First-principles data

## isolated neutral N–Zn diatomic system, lowest state identified, atoms colliding head-on, vs. initial relative kinetic energy
scalar-relativistic MP2 results
remark: not checked against measurements; less sure, as one determinant describes the pair poorly
distance of closest approach at 1 eV: 1.630 Å
distance of closest approach at 3 eV: 1.417 Å

## Al₃Zr₄ [P6/mmm], native Al interstitial (Alᵢ)
RPBE results
remark: not checked against measurements
defect formation energy (effective), E_f^eff, for the on-stoichiometry crystal at 300 °C: 3.94 eV

## Mo(111) with adsorbed CH₂CCH₂
rev-vdW-DF2 results
remark: this method missed its lab check on binding energies
free energy of adsorption with harmonic vibrational contributions at 200 °C and 10 Pa: -1.37 eV
free energy of adsorption with harmonic vibrational contributions at 300 °C and 10 Pa: -1.10 eV
free energy of adsorption with harmonic vibrational contributions at 400 °C and 10 Pa: -0.84 eV

## amorphous InGaZnO4 (cooled at 270 K/ps), O atom (of a hydroxyl; neighbours Ga at 2.05 Å (which has 5 O), Ga at 2.10 Å (5 O), Zn at 2.18 Å (4 O); H at 0.966 Å; 0.97 Å from the defect) at interstitial H (charge -1; as a hydroxyl; nearest metals Ga at 2.5 Å, Ga at 2.6 Å, Zn at 2.6 Å, Ga at 2.8 Å and Zn at 2.9 Å)
HSE06 ΔSCF on r2SCAN geometries results
remark: a learned potential made the glass; it may ionize in a larger cell; metals trap two of the electrons, and in HSE06 such forms are almost never as stable as charge +1; without the cell's charged background, about 0.2 eV higher per unit of positive charge
O 1s core-level shift (CLS) from the mean O binding energy in the pristine film: 1.86 eV

## amorphous HfO₂ surface bearing 6.7 OH groups per nm², bis(ethylcyclopentadienyl)ruthenium adsorbed on a full inhibitor layer of butanethiol (bound by BuSH + OH* → C4H9S* + H2O; 3.3 per nm²), less one molecule per cell,, 1.19 nm² slab cell, gas phase at 10 Pa
transition-state theory on optB88-vdW//r2SCAN+rVV10 results
remark: not checked against measurements; one patch of a glass that a learned potential made; with estimated vibrations
log10 of the equilibrium fractional coverage by the intact molecule at 250 °C, ignoring reactions: -2.3

## dimolybdenum carbide (Mo₂C) [Pbcn], Ni diffusion via vacancies, substituting for Mo, with an Mo vacancy partner, cell setting a < c < b
PBEsol on r2SCAN geometries results
remark: the same calculation in r2SCAN missed its lab check; a lower path may be missing
Q at fixed vacancy concentration: 2.41 eV

## ferroelectric lithium niobate, La atom occupying a Nb lattice site (La_Nb)
DD-RSH-CAM results
nearest-neighbour La–O distance, charge state +4: 2.25 Å
La displacement from the ideal lattice site, charge state +4: 0.35 Å
nearest-neighbour La–O distance, charge state +2: 2.24 Å
La displacement from the ideal lattice site, charge state +2: 0.18 Å
nearest-neighbour La–O distance, charge state -2: 2.24 Å
La displacement from the ideal lattice site, charge state -2: 0.10 Å

## the gas-phase reaction SiH2I2 → SiI2 + H2
r2SCAN-D4//PBE0-D3(BJ) results
reaction enthalpy at 298 K: 140.7 kJ/mol